cubic Cu (Fm-3m), Ta-H pair (Ta on Cu's site and interstitial H), cell with 108 lattice sites, defect–defect distance 4.05 Å, 1 bridging host atom, H 6-fold coordinated to Cu by r2SCAN meta-GGA (remark: not checked against measurements) -> binding energy (positive if they attract) 0.035 eV
cubic Al (Fm-3m), Ti-Ti pair (Ti on Al's site), 108-atom host supercell by RPBE on rescaled r2SCAN geometries (remark: the same calculation in r2SCAN missed its lab check on indium's pairs in Cu and Ag; takes r2SCAN's k-mesh correction, which is too large for this functional) -> binding energy (of the most stable configuration found, positive if they attract) 0.123 eV
single Sb adatom on suspended single-layer 1H-MoS₂ in which one vertical S pair is replaced by O by RPBE on r2SCAN+rVV10 geometries (remark: the same calculation in r2SCAN+rVV10 missed its lab check) -> binding energy (at its deepest site, against the free atom, positive if bound) -0.11 eV, energy relative to an adatom on the pristine sheet (at its deepest site) -0.09 eV
one Au atom on free-standing graphene with a 21.8° tilt boundary of pentagons and heptagons by HSE06+rVV10 on r2SCAN+rVV10 geometries (remark: the same calculation in r2SCAN+rVV10 missed its lab check) -> binding energy (at its deepest site, against the free atom, positive if bound) 0.46 eV, energy relative to the free atom (at the transition state for passing through) 6.93 eV, energy relative to an adatom on the pristine sheet (at its deepest site) -0.15 eV, energy relative to an adatom on the pristine sheet (at the transition state for passing through) 7.24 eV
single Sc atom on suspended single-layer 1T-PtSe₂ with one V_Se in the top face by RPBE on r2SCAN+rVV10 geometries (remark: the same calculation in r2SCAN+rVV10 missed its lab check; a lower state that displaces an atom of the sheet isn't counted) -> binding energy (at its deepest site, against the free atom, positive if bound) 5.18 eV, energy relative to an adatom on the pristine sheet (at its deepest site) -1.64 eV
one Co atom on suspended single-layer h-BN with a 21.8° tilt GB made of 5-7 rings, N-N bonded by r2SCAN+rVV10 (remark: this method missed its lab check) -> binding energy (at its deepest site, against the free atom, positive if bound) 1.64 eV, energy relative to bulk Co (at its deepest site) 3.26 eV, energy relative to an adatom on the pristine sheet (at its deepest site) -0.88 eV
lone gold (Au) atom on free-standing pristine monolayer h-BN, lattice stretched 6% in both in-plane directions by HSE06+rVV10 on r2SCAN+rVV10 geometries (remark: the same calculation in r2SCAN+rVV10 missed its lab check) -> binding energy (at its deepest site, against the free atom, positive if bound) 0.43 eV, energy relative to the free atom (at the transition state for passing through) 5.23 eV
lone W atom on a substrate-free pristine hexagonal bilayer SiO₂ membrane by rev-vdW-DF2 on r2SCAN+rVV10 geometries (remark: the same calculation in r2SCAN+rVV10 missed its lab check; a lower site may be missing) -> binding energy (at its deepest site, against the free atom, positive if bound) 1.51 eV
lone titanium atom on a free-standing one-layer 1H-WSe₂ membrane with a small pore of two neighbouring missing Se columns by r2SCAN+rVV10 (remark: this method missed its lab check) -> binding energy (at its deepest site, against the free atom, positive if bound) 5.04 eV, energy relative to the free atom (at the transition state for passing through) -3.79 eV, energy relative to bulk Ti (at its deepest site) -0.16 eV, energy relative to bulk Ti (at the transition state for passing through) 1.09 eV, energy relative to an adatom on the pristine sheet (at its deepest site) -3.49 eV, energy relative to an adatom on the pristine sheet (at the transition state for passing through) -2.24 eV
one Cu atom on free-standing pristine monolayer 1T-ZrS2 by RPBE on r2SCAN+rVV10 geometries (remark: the same calculation in r2SCAN+rVV10 missed its lab check) -> binding energy (at its deepest site, against the free atom, positive if bound) 2.33 eV
lone indium atom on a free-standing one-layer 1H-MoSe₂ membrane with a small pore of two neighbouring missing Se columns by HSE06+rVV10 on r2SCAN+rVV10 geometries (remark: the same calculation in r2SCAN+rVV10 missed its lab check) -> binding energy (at its deepest site, against the free atom, positive if bound) 3.01 eV, energy relative to the free atom (at the transition state for passing through) -2.65 eV, energy relative to an adatom on the pristine sheet (at its deepest site) -1.69 eV, energy relative to an adatom on the pristine sheet (at the transition state for passing through) -1.33 eV
single Pd atom on freestanding monolayer 1H-WSe₂ with a V_W defect by HSE06+rVV10 on r2SCAN+rVV10 geometries (remark: the same calculation in r2SCAN+rVV10 missed its lab check) -> binding energy (at its deepest site, against the free atom, positive if bound) 6.17 eV, energy relative to the free atom (at the transition state for passing through) -6.13 eV, energy relative to an adatom on the pristine sheet (at its deepest site) -4.29 eV, energy relative to an adatom on the pristine sheet (at the transition state for passing through) -4.24 eV
lone Y atom on a substrate-free pristine hexagonal bilayer SiO₂ membrane by r2SCAN+rVV10 (remark: this method missed its lab check) -> binding energy (at its deepest site, against the free atom, positive if bound) 1.47 eV, energy relative to bulk Y (at its deepest site) 2.87 eV
one Cr atom on free-standing monolayer h-BN with a single N vacancy by r2SCAN+rVV10 (remark: this method missed its lab check) -> binding energy (at its deepest site, against the free atom, positive if bound) 1.98 eV, energy relative to the free atom (at the transition state for passing through) 0.60 eV, energy relative to bulk Cr (at its deepest site) 1.77 eV, energy relative to bulk Cr (at the transition state for passing through) 4.35 eV, energy relative to an adatom on the pristine sheet (at its deepest site) -1.72 eV, energy relative to an adatom on the pristine sheet (at the transition state for passing through) 0.86 eV
single Ti atom on suspended 1H-MoS₂ monolayer with a 21.8° 5-7 tilt grain boundary having Mo-Mo bonds by rev-vdW-DF2 on r2SCAN+rVV10 geometries (remark: the same calculation in r2SCAN+rVV10 missed its lab check) -> binding energy (at its deepest site, against the free atom, positive if bound) 6.01 eV, energy relative to the free atom (at the transition state for passing through) -4.97 eV, energy relative to an adatom on the pristine sheet (at its deepest site) -3.30 eV, energy relative to an adatom on the pristine sheet (at the transition state for passing through) -2.26 eV
lone potassium atom on a free-standing one-layer 1H-WSe₂ membrane with a small pore of two neighbouring missing Se columns by HSE06+rVV10 on r2SCAN+rVV10 geometries (remark: the same calculation in r2SCAN+rVV10 missed its lab check) -> binding energy (at its deepest site, against the free atom, positive if bound) 2.79 eV, energy relative to the free atom (at the transition state for passing through) -0.87 eV, energy relative to an adatom on the pristine sheet (at its deepest site) -1.64 eV, energy relative to an adatom on the pristine sheet (at the transition state for passing through) 0.27 eV